Calculated properties

Calculations on B incorporated on the Sb sublattice in orthorhombic Sb$_2$Se$_3$ (Wyckoff position 4c, coordinated by 6 Se at an average distance of 2.95 Å) with DD-RSH-CAM (remark: a charge may not be stable; a lower state may be missing) yield a transition level above valence band (0/-2) of 1.27 eV and a transition level below conduction band (0/-2) of 0.14 eV.
Calculations on HBr adsorbed on amorphous HfO2 with 6.7 OH per nm² (coverage 0.84 per nm², intact) with rev-vdW-DF2//r²SCAN+rVV10 (remark: not checked against measurements; one small patch, and a learned potential made the glass; at best metastable, as a reacted form is lower in r2SCAN+rVV10) yield an adsorption energy (negative if bound) of -0.36 eV.
Calculations on H2 adsorbed on amorphous TiO2 with 4.1 OH per nm², carrying the product of O-H* + MoO2Cl2 → O-MoO2Cl* + HCl (1.46 nm² cell) with HSE06-D3(BJ)//r²SCAN+rVV10 (remark: not checked against measurements; one patch of a glass that a learned potential made; the precursor's own reaction is doubtful) yield a molecular adsorption energy (negative if bound) of -0.07 eV.
Calculations on a Ge vacancy in zincblende SiGe (an ordered alloy, charge -3, spin 1/2, about C2v symmetry, nucleus: Si with 3 Ge at 2.47 to 2.56 Å and 1 Si at 2.73 Å, with the most spin, mean of 2 alike) with DFT-HSE06 (remark: a lower, rearranged state exists; the state is in doubt; the isotropic part lacks core polarization) yield an isotropic ²⁹Si hyperfine coupling a of -539 MHz and an axial ²⁹Si hyperfine coupling b (A∥ = a + 2b) of -12.3 MHz.
Calculations on a Cl atom (bonded to Zr; one of 2 alike) of intact adsorbed ZrCl4 on clean (111) surface of aluminum (at a coverage of 0.91/nm²) with RPBE ΔSCF on r²SCAN+rVV10 geometries (remark: not checked against measurements) yield a core-level Cl 2p3/2 binding-energy shift (relative to Cl bonded to Zr in gaseous ZrCl4, after adding the adsorbate-free surface's work function) of -3.63 eV.
Calculations on the reaction MoCl4* → MoCl3* + Cl* (further dissociation; following MoCl5 → MoCl4* + Cl*; the grafted Mo is bonded to one Ru of the surface) on clean (0001) surface of Ru (slab model with a 1.01 nm² lateral cell) with r²SCAN+rVV10 (remark: other bonds change too) yield a zero-point correction to the reaction energy of 0.00 eV.
Calculations on Co incorporated on the B sublattice in zincblende BAs (-1 charge state with 3 unpaired e⁻) with r²SCAN + T-matrix (remark: not checked against measurements; leaves out scattering by the defect's spin or reorientation) yield a resonant phonon-scattering frequency of 3.8 THz.
With r²SCAN+rVV10, we obtain for SiMe3Cl adsorbed on Ir(111), with a quarter layer of O in fcc hollows (2×2) (adsorbed as the whole molecule, 0.98 per square nanometre) (remark: at best metastable, as a reacted form is lower in r2SCAN+rVV10) a shortest bond from adsorbate Cl to surface Ir of 2.53 Å and a largest change in Si-Cl bond length on adsorption of 0.073 Å.